formula & symmetry & system & functional & remark & result \\
\hline
gaseous Cr(CO)4(NH3) & - & name: amminetetracarbonylchromium & B2GP-PLYP-D3(BJ)//ωB97X-D3(BJ) & not checked against measurements & electron affinity (vertical) 0.91 eV; EA (adiabatic) 1.18 eV; anion vertical electron detachment energy (VEDE) 1.50 eV \\
orthorhombic HfO2 (Pca21, No. 29) with 6.25% of its cations replaced by La, one (001) cation plane being filled before the adjacent one is started, and 1.56% of its O sites left vacant to balance the charge & - & fully relaxed Hf30La2O63 supercell & r2SCAN+rVV10 & not checked against measurements & mean electronic dielectric constant 4.73 \\
surface reaction SiH4_ad → SiH3_ad + H_ad on Si-terminated Mo3Si(110) in the presence of 7.4 coadsorbed Br per nm² & - & slab area 1.35 × 10⁻¹⁴ cm² per cell & rev-vdW-DF2 & this method missed its lab check on clean surfaces' barriers; the layer rearranges into a higher form than its reference, and a lower one may exist; an adsorbed state may be short-lived & reverse activation barrier from the separately adsorbed products 0.35 eV \\
β-gallium oxide & - & complex of a lithium atom occupying a gallium lattice site and a nitrogen atom occupying an oxygen lattice site, charge +1, spin 1, on the Ga site with 4 O at a mean 1.84 Å and the O site with 3 Ga at a mean 1.91 Å, about C1 symmetry, nucleus: O with 3 Ga at 1.80 to 1.95 Å, 2.67 Å from the atom with the most spin & PBEsol on HSE06 geometries & - & isotropic hyperfine parameter a for ¹⁷O -1.09 MHz; A_dip(¹⁷O) (A∥ = A_iso + 2A_dip) -2.96 MHz; oxygen-17 quadrupole coupling constant (QCC) 5.14 MHz; Voronoi spin population of the atom 0.034 electrons \\
W & Im-3m & randomly placed Cl atoms on W sites, 6.0 per 100 lattice sites, atoms at rest, averaged over directions & r2SCAN + Kubo-Greenwood on PBEsol geometries & spin-orbit coupling, which is left out, would probably raise it; many defects may have changed form on relaxing & residual resistivity ρ0 72.7 μΩ-cm; ρ_res/c (c = defect concentration) 12 μΩ cm per % of sites \\
zinc-blende boron phosphide & F-43m & manganese atom occupying a boron lattice site & r²SCAN & this charge state isn't settled & Bader charge of the Mn atom in charge state +1 0.78 e \\
reaction IrCp(CO)2* → Ir(cyclo[CCHCHCHCH])(CO)2* + H* on Ir(111) & - & - & rev-vdW-DF2 & this method missed its lab check; an adsorbate's ring lies on the surface, and has nearly left its metal & reaction barrier measured from the adsorbed reactant 0.69 eV \\
hydroxylated m-HfO2(-111) with 2.3 terminal and 2.3 bridging OH groups per nm² & - & band of the bend of OH bonded to Hf (one mode per cell) at the reacting site after the step O-H* + RuCp2 → O-Ru(C5H5)* + CpH, computational cell 1.3 nm² in area & r2SCAN+rVV10 & not checked against measurements; the product may have lower forms & infrared intensity I⊥ (per cell, field perpendicular to the surface plane) 5.1 km/mol \\
zinc-blende gallium arsenide & - & complex of a tin atom occupying a gallium lattice site and the gallium vacancy, M_tot = 2 μ_B at q = 0, M_tot = 1 μ_B at q = -1 & r²SCAN & depends on the cell's size; such energies were too low in their lab check & vertical transition energy for radiative electron capture, initial charge state 0 0.67 eV; vertical photoionization energy for electron emission from charge state -1 0.84 eV; vertical photoluminescence energy for hole capture at charge -1 0.12 eV; Franck-Condon photoionization energy for hole release from charge 0 0.28 eV \\
amorphous gallium zinc oxide with an atomic Ga:Zn ratio of 1:5 & - & O atom (bonded to 1 Ga and 2 Zn; 3.92 Å from the defect) at interstitial H (charge +1; as a hydroxyl; nearest metals Zn at 2.3 Å, Zn at 2.3 Å, Zn at 2.5 Å, Zn at 2.6 Å and Zn at 2.6 Å) & r²SCAN & not checked against measurements; a learned potential made the glass; without the cell's charged background, about 0.2 eV higher per unit of positive charge; with the core hole its sign may differ & initial-state O 1s binding energy relative to the average for oxygen in the defect-free film -0.20 eV; change in the atom's initial-state O 1s binding energy on introducing the defect 0.05 eV \\
gas-phase dissociative ionization e⁻ + AlCl2(iPr-amd) → AlCl(iPr-amd) + Cl⁺ + 2 e⁻ & - & iPr-amd: N,N'-diisopropylacetamidinato & PBE0-D3(BJ)//ωB97X-D3(BJ) & not checked against measurements & thermochemical onset at 0 K 18.24 eV \\
ZnMgO2 & Pmc21 & rhenium atom occupying a magnesium lattice site, ordered alloy & HSE & spin-orbit coupling matters here, and is left out; less sure for a partly filled d or f shell; a charge may not be stable; the host's gap may be too narrow & ε(+/2+) − Ev 3.17 eV; Ec − ε(+/2+) 0.69 eV; ε(0/+) − Ev 3.24 eV; Ec − ε(0/+) 0.63 eV \\
amorphous phase of In-Ga-Zn-O with 3:2:1 cation stoichiometry & - & O atom (neighbours Ga at 1.93 Å (which has 4 O), Zn at 1.97 Å (4 O), Ga at 2.00 Å (4 O), In at 2.21 Å (5 O); 2.47 Å from the defect) at an O vacancy (charge +2; the missing O was bonded to 2 In, 1 Ga and 1 Zn; nearest metals Ga at 2.0 Å, In at 2.1 Å, Zn at 2.2 Å, In at 2.2 Å and In at 3.4 Å), broadened by 1 eV, energy scale aligned to the experimental peak of ZnO & LAK with a full core hole on r2SCAN geometries & such values missed their lab check; a learned potential made the glass & O K-edge absorption onset at a cross section of 0.25 Mb 532.92 eV; centroid energy of the O K-edge absorption spectrum between 528 and 548 eV 538.38 eV; O K-edge absorption peak energy (single peak) 535.7 eV \\
(101) surface of α-cristobalite SiO2 with 4.9 chlorine atoms per square nanometer & - & etch step (*O)SiCl3 + Cl2(g) → *OCl + SiCl4(g) (Cl2 breaking the last Si-O back bond; once the site has reacted with 2 HCl), simulation box with 1.63 nm² in-plane area & HSE06-D3(BJ)//r2SCAN+rVV10 with a ωB97M-V cluster correction & r2SCAN+rVV10 missed its lab check on barriers; a lower path may exist & activation barrier relative to the adsorbed reactants 3.39 eV; E(TS) − E(separated reactants) 3.11 eV; backward barrier from the surface-bound products 1.96 eV; ΔE_overall (maximum of later-state minus earlier-state energy, incl. desorption) 3.39 eV \\
cubic Y2O3 & Ia-3 & Sb on Y's site, on the Y site with 6 O neighbours at a mean 2.28 Å, net spin 1 μB at charge +1 and 0 μB at charge 0 & HSE & one charge is never the lowest (negative U) & mass-weighted lattice relaxation ΔQ between the +1 and 0 charge states 2.88 amu^½ Å; maximum atomic displacement between charge states +1 and 0 0.34 Å \\
reduced-density amorphous InGaZnO4 (ρ = 5.24 g cm⁻³) & - & O atom (neighbours Ga at 1.82 Å (which has 4 O), Zn at 1.99 Å (5 O), In at 2.05 Å (6 O)), no defects, quench #5, broadening = 1 eV, energy calibrated to expt. ZnO peak & r2SCAN with half a core hole & such values missed their lab check; a learned potential made the glass & O K-edge absorption onset at a cross section of 0.25 Mb 532.03 eV; centroid energy of the O K-edge absorption spectrum between 528 and 548 eV 539.23 eV; photon energy of the 1st of 4 absorption maxima at the oxygen K edge 534.3 eV; energy position of oxygen K-edge XANES peak 2 of 4 538.7 eV; oxygen K-edge NEXAFS peak position (3rd peak out of 4) 542.5 eV; O K-edge XAS peak position (4th of 4 peaks) 545.2 eV \\
amorphous indium gallium oxide with an atomic In:Ga ratio of 1:5 & - & H atom (of a hydroxyl; nearest O at 0.998 and 1.68 Å; its O has Ga at 1.99 Å (which has 5 O), Ga at 1.99 Å (4 O), Ga at 2.03 Å (5 O)) at an O vacancy with two H 4.2 and 7.2 Å away (charge +2; as one H on metal and a hydroxyl; the missing O was bonded to 3 Ga; the metals nearest to the vacant site are Ga at 1.9 Å, Ga at 2.2 Å, Ga at 2.3 Å, Ga at 3.0 Å and Ga at 3.0 Å) & r²SCAN & such values missed their lab check, which had only other elements; a learned potential made the glass & nuclear quadrupole coupling constant C_Q of ²H 0.190 MHz; EFG asymmetry parameter η 0.14 \\
amorphous indium gallium oxide with an atomic In:Ga ratio of 2:1 & - & Ga atom (neighbours O at 1.82, 1.85 and 1.86 Å; H at 1.57 Å; nearest metal Ga at 3.14 Å; 1.57 Å from the defect) at an O vacancy holding one H (charge -1; as H on metal; the missing O was bonded to 1 In and 2 Ga; nearest metals In at 1.7 Å, Ga at 1.9 Å, Ga at 2.4 Å, In at 3.2 Å and Ga at 3.4 Å) & LAK ΔSCF on r2SCAN geometries & not checked against measurements; a learned potential made the glass; it may ionize in a larger cell; metals trap two of the electrons, and in HSE06 such forms are almost never as stable as charge +1; without the cell's charged background, about 0.2 eV higher per unit of positive charge & Ga 2p core-level binding energy shift relative to the Ga average in the defect-free film -0.50 eV \\
Ge(111) capped by a monolayer of H, one on each topmost Ge & - & etch step (*Ge)2GeI2 + HI(g) → (*Ge)GeI3 + *GeH (HI breaking the Ge-Ge back bond; once the site has reacted with 1 HI), periodic surface cell, 1.25 nm² in area & rev-vdW-DF2//r2SCAN+rVV10 & not checked against measurements & ΔE_ads before reaction (negative if bound) -0.27 eV; energy change from the separated reactants to the product -0.28 eV \\
aqueous [Sn(C3H4N2)2(H2O)2]²⁺ & - & distorted seesaw, singlet, ligand bound by 2 ring N, protonated at ring N ×2; ligand, in any protonation state: imidazole & ωB97M-V/SMD//B3LYP-D4 with no outer waters & - & Sn IAO atomic charge 1.11 e; mean intrinsic atomic orbital charge per imidazole ligand 0.31 e; mean IAO charge of the aqua ligands 0.13 e; partial charge on the most positive H atom from intrinsic atomic orbital analysis 0.431 e \\
H interstitial near the interface between Al2O3 and As-terminated GaAs(001) & - & 7.3 Å into the GaAs from interface 2, the lower As-terminated (001) face of GaAs against Al2O3, bonded to 1 As + 1 Ga at charge +1, bonded to 1 Ga at charge -1 & r²SCAN & one site in one model; its depth differs with its charge; the same calculation in HSE06 missed its lab check & defect effective U parameter centered on charge state 0 -0.35 eV \\
CH2OH on (CH3)3CN-precovered Mo(110) (2.9 (CH3)3CN/nm²) & - & slab area 1.75 × 10⁻¹⁴ cm² per cell & RPBE//rev-vdW-DF2 & the same calculation in rev-vdW-DF2 missed its lab check on clean surfaces; the clean surface's cell may differ in width & ΔΔE_ads vs. clean surface (positive = weaker binding) 0.66 eV \\
layered hexagonal (held flat) Al0.75Sc0.25N with Hf on 4.17% of the cation sites and C on 4.17% of the anion sites & - & stress-free, one quasi-random Al34Sc12Hf2C2N46 cell & r²SCAN & not checked against measurements & relative energy with respect to the wurtzite phase 113.0 meV per formula unit \\
hydroxyl-covered monoclinic ZrO2(-111) with a bridging OH density of 4.5 × 10¹⁴ cm⁻² & - & Si atom (bonded to C and 2 Cl, and to 2 O of the surface) of intact adsorbed Si(nPr)Cl3, areal coverage of 0.75 per square nanometer & PBEsol ΔSCF on r2SCAN+rVV10 geometries & not checked against measurements; partly dissociated, with a bond stretched by over 18%; at best metastable, as a reacted form is lower; a bond of the surface opens & core-level Si 2p3/2 binding-energy shift (relative to Si bonded to C and 3 Cl in gaseous Si(nPr)Cl3) -1.89 eV \\
clean GaN(10-10) slab & - & Cl atom (bonded to N of the surface) of reacted Cl2 (split into Cl (on N) and Cl (on Ga)), areal coverage of 1.01 per square nanometer & PBEsol ΔSCF on r2SCAN+rVV10 geometries & its lab check passed, but had no case like this; other products may be lower; less sure, as electrons probably drifted into a level that the hole pulls down & Cl 2p3/2 core-level binding energy (CLBE, from the surface's pre-adsorption vacuum level, aligned to one measured peak) 205.11 eV \\
third intermediate in the aqueous cleavage of the Si-N bond of Si(NHSiH3)(NH2)2-NHSiH3 (a cluster model of silicon nitride) by HF with HCl & - & 3 further explicit waters, etchant at 1 mol/L, its parts already together, associative path; at this point: adduct & ωB97M-V/SMD//B3LYP-D4 & - & Si–N(leaving group) Wiberg bond index 0.43; IAO partial charge of the central Si 1.77 e; partial charge on the leaving nitrogen from intrinsic atomic orbital analysis -0.92 e \\
free-standing (0001) film of 4 cation layers cut from hexagonal (P-3m1) La2O3 & - & 2 O added as peroxide to each face per 53 Å² cell, 2×2, Miller indices referred to a 3.9 × 3.9 × 6.1 Å cell & r2SCAN+rVV10 & not checked against measurements & ⟨M–O⟩ bond length of 3-coordinated surface O atoms 2.35 Å; mean Bader charge of 3-coordinate oxygen at the surface -1.37 e \\
Cl atom loss from gaseous SnCl3(O2CH) to form SnCl2(O2CH) & - & - & CCSD(T)//ωB97X-D3(BJ) & not checked against measurements & bond dissociation energy at 0 K 3.55 eV \\
silicon-I & - & complex of substitutional bismuth and substitutional tellurium, charge 0, spin 1/2, about C3v symmetry, nucleus: Si with 4 Si at 2.36 Å, 4.48 Å from the atom with the most spin, mean of 3 alike, the lower in isotropic coupling's size of 2 such & r2SCAN on HSE06 geometries & probably depends on the cell's size; the isotropic part lacks core polarization & Si-29 contact hyperfine constant -14.0 MHz; silicon-29 dipolar hyperfine coupling constant (A∥ − A_iso)/2 -0.14 MHz \\
metathesis reaction WBr5 + BCl3 → WBr4Cl + BBrCl2 in the gas phase & - & - & transition-state theory with Eckart tunneling on ωB97M-V//ωB97X-D3(BJ) & not checked against measurements; strong spin-orbit coupling is left out & log10 P_rxn (per collision, T = 100 °C, high-pressure limit) -8.4; log10 P_rxn (per collision, T = 200 °C, high-pressure limit) -7.9; log10 P_rxn (per collision, T = 300 °C, high-pressure limit) -7.6; log10 P_rxn (per collision, T = 400 °C, high-pressure limit) -7.4 \\
S at the (114)[1-10] Σ9 STGB of fcc Rh & - & number of solute atoms per unit GB area = 0.82 nm⁻² & GGA-PBEsol & the same calculation in r2SCAN missed its lab check & most negative segregation energy among the sites, from the most stable site in bulk Rh (negative = attractive) -0.95 eV \\
bixbyite In2O3 & Ia-3 & Mo on In's site, charge +1, spin 1, on the In site with 6 O at a mean 2.19 Å, about C2 symmetry & HSE & - & spin population summed over all In atoms 0.06 electrons; spin population summed over all Mo atoms 1.62 electrons; spin population summed over all O atoms 0.31 electrons \\